Computed values

Task: estimate the MACE-MPA-0 (machine-learned potential) result for the (001) surface of OsSi2 [Cmce] (10.3 Å film).
Answer: surface energy σ 1.50 J/m2

Q: What does SevenNet-l3i5 (machine-learned potential) give for the (100) surface of BaCaCuO3 [C2/m] (6.2 Å film)?
A: The surface energy σ is 0.49 J/m2.

Q: What does LDA give for the (001) surface of Ba3Cu2Si4 [C2/m] (8.7 Å film)?
A: The surface energy σ is 1.09 J/m2.

Task: estimate the r2SCAN result for the (11-20) surface of Mn2Fe4Ni [R-3m] (4.8 Å film) (remark: doubtful).
Answer: surface energy σ 0.37 J/m2

Q: What does HSE06 give for the (100) surface plane of AlSr2O4 [I4/mmm, #139] (9.4 Å film) (remark: doubtful: it includes the strain energy of another functional's geometry)?
A: The surface energy σ is 0.90 J/m2.

Q: What does LDA give for the (100) surface plane of CdNaPS4 [I-4, #82] (12.8 Å film) (remark: doubtful: it includes the strain energy of another functional's geometry)?
A: The surface energy σ is 0.27 J/m2.

Task: estimate the LDA result for the (10-10) surface plane of AlBa2 [P-62m, #189] (15.2 Å film) (remark: doubtful: it includes the strain energy of another functional's geometry).
Answer: surface energy σ 0.62 J/m2

Q: What does r2SCAN give for the (110) surface plane of RuSc4Mg3 [P4/mmm, #123] (4.5 Å film)?
A: The surface energy σ is 1.21 J/m2.